{"formula": "cubic RhFeTi2", "sg": "Fm-3m, cubic", "xc": "LDA", "remark": "doubtful: it includes the strain energy of another functional's geometry", "E_f [eV/atom]": -0.60}
{"formula": "tetragonal PtCsFrH2", "sg": "I4mm, tetragonal", "case": "3/3 superlattice", "xc": "HSE06", "E_f [eV/atom]": -0.33}
{"formula": "WHfS4", "sg": "Cmm2", "xc": "r2SCAN+rVV10", "remark": "doubtful: it includes the strain energy of another functional's geometry", "E_f [eV/atom]": -1.17}
{"formula": "tetragonal Ga2BeTe4", "sg": "I-4, tetragonal", "xc": "HSE06", "E_f [eV/atom]": -0.45}
{"formula": "HfSeTe", "sg": "P-3m1", "xc": "BEEF-vdW", "E_f [eV/atom]": -1.06}
{"formula": "tetragonal CaSrNa2Sb2", "sg": "P-4m2, tetragonal", "case": "3/3 superlattice", "xc": "vdW-DF", "remark": "doubtful: it includes the strain energy of another functional's geometry", "E_f [eV/atom]": -0.89}
{"formula": "tetragonal AuFeY2", "sg": "P4/mmm, tetragonal", "xc": "HSE06", "remark": "doubtful: it includes the strain energy of another functional's geometry", "E_f [eV/atom]": -0.32}
{"formula": "monoclinic PbSnHf", "sg": "C2/m, monoclinic", "case": "2/2 superlattice", "xc": "PET-MAD-S 1.6 (machine-learned potential)", "E_f [eV/atom]": -0.06}
{"formula": "orthorhombic FeNbZr", "sg": "Pmmn, orthorhombic", "case": "2/2 superlattice", "xc": "PBEsol", "E_f [eV/atom]": -0.06}
{"formula": "RuSiTe4", "sg": "P21/c", "case": "1 + 1 superlattice", "xc": "PET-OMat-S (machine-learned potential)", "E_f [eV/atom]": -0.05}
{"formula": "tetragonal Ni2ZrHfGe4", "sg": "P4mm, tetragonal", "xc": "MS1", "remark": "doubtful: it includes the strain energy of another functional's geometry", "E_f [eV/atom]": -0.60}
{"formula": "WAs", "sg": "Pnma", "xc": "PET-OMat-S (machine-learned potential)", "E_f [eV/atom]": 0.06}